[PBEsol] CuAgB2S2Se2 in C2, -1.6% biaxial strain in the (010) plane: low-frequency dielectric constant = 10.7
[PET-MAD-S 1.6 (machine-learned potential)] rhombohedral NaO3At in R3c: Hill-averaged shear modulus G_H = 22.37 GPa, Young's modulus (Voigt–Reuss–Hill average) = 57.69 GPa, c11 = 80.50 GPa, c12 = 31.84 GPa, c13 = 31.55 GPa, c33 = 62.93 GPa
[PET-OMat-S (machine-learned potential)] monoclinic InGa2BAsP3 in Cm: volume per atom = 20.2 Å3/atom
[PET-OMAD-S (machine-learned potential)] tetragonal Tl2SBr2Cl4 in I4/mmm: bulk modulus K = 20 GPa
[PBEsol] Sr2AgAuCu2Si4 in C222: longitudinal wave velocity of the polycrystalline aggregate = 4.977 km/s, transverse wave speed c_T in a polycrystalline solid = 2.813 km/s, elastic-constant Debye temperature T_D = 354.3 K
[PBEsol] cubic barium aluminum tantalum oxide Ba2AlTaO6 in Fm-3m: electron effective mass = 0.84 m_e
[MS2] tetragonal intermetallic PtNi2Al3 in P4/mmm: near-Fermi-level density of states (DOS, window half-width ≈ 0.2 eV) = 0.381 states/eV per atom
[LDA] orthorhombic ordered W0.5Mo0.5Ge2 in Cmmm: near-Fermi-level density of states (DOS, window half-width ≈ 0.2 eV) = 0.258 states/eV per atom